Simulation summary

formula	symmetry	case	theory	result
BaPtSb	P-6m2	(11-20) surface, 4.5 Å film	GGA-PBEsol	N(E) within ~0.2 eV of EF 0.902 states/eV per atom
Zr3Ta2C5	R-3m	(100) surface, 8.4 Å film	GGA-PBE	N(E) within ~0.2 eV of EF 0.530 states/eV per atom
CoFe	P21/m	(010) surface, 8.0 Å film	GGA-PBE	N(E) within ~0.2 eV of EF 0.938 states/eV per atom; DOS spin polarization near EF -69.17 %; maximum local spin moment 2.814 Bohr magnetons
HfS3SeSn	Cm	ultrathin sheet, 1 layer	DFT-LDA	N(E) within ~0.2 eV of EF 0.142 states/eV per atom